DFT results

1. scandium ruthenium silicide Sc$_2$RuSi$_2$ (C2/m, no. 12), (2 0 -1) surface, Sc termination above Si: r2SCAN mean of the two principal surface stresses (tension positive) 0.6 N/m
2. rutile SnO$_2$ (P4$_2$/mnm, no. 136), Sn-vacancy-assisted migration of Sn-site Ge, net charge -4: HSE06 (remark: r2SCAN's barrier changed by -0.31 eV from the smaller supercell to the larger, so it may not be converged in the cell's size) migration energy (E$_m$) for three-dimensional transport 2.46 eV, max. E$_{TS}$ over solute jumps 2.46 eV
3. α-quartz SiO2 (P3221), Mg on Si's site next to interstitial Na: r2SCAN binding energy (($\mathrm{Mg_{Si}}$–$\mathrm{Na_{i}}$)$^{0}$ formed from $\mathrm{Mg_{Si}}^{-1}$ + $\mathrm{Na_{i}}^{+1}$, energy released on pairing) 1.43 eV, binding energy (($\mathrm{Mg_{Si}}$–$\mathrm{Na_{i}}$)$^{-1}$ formed from $\mathrm{Mg_{Si}}^{-2}$ + $\mathrm{Na_{i}}^{+1}$, energy released on pairing) 2.39 eV
4. cesium rubidium indium phosphide Cs$_2$RbInP$_2$ (Ibam, no. 72), P self-interstitial ($\mathrm{P_{i}}$), in the growth that favours it most: r2SCAN+rVV10 with HSE06 band edges defect formation energy of the +3 charge state for E$_F$ at the valence band edge 0.60 eV, defect formation energy of the +2 charge state for E$_F$ at the valence band edge 0.37 eV, defect formation energy of the +1 charge state for E$_F$ at the valence band edge 0.52 eV, defect formation energy of the 0 charge state for E$_F$ at the valence band edge 0.90 eV, defect formation energy of the -1 charge state for E$_F$ at the valence band edge 2.16 eV
5. AlTaS4 (P2/m): r2SCAN+rVV10 calculated band gap energy E$_g$ of the free-standing monolayer 0.39 eV, calculated E$_g$ (monolayer, with SOC) 0.37 eV
6. CaCrO3 (Pnma), (010) surface, ending in O over Cr, from the bulk band edges: HSE06 valence band maximum below the vacuum level 7.23 eV
7. calcium zirconium oxide Ca$_3$Zr$_2$O$_7$ (Cmcm, no. 63), (3 1 1) surface, a half layer of O termination above 2 Ca, a half layer of O and O, from the bulk band edges: HSE06 valence band maximum below the vacuum level 6.25 eV
8. magnesium zinc telluride MgZnTe$_2$ (I-42d, no. 122), substitutional F impurity at the Te site (FTe), in the growth that favours it most: r2SCAN+rVV10 with HSE06 band edges formation energy for E$_F$ in the middle of the band gap 1.83 eV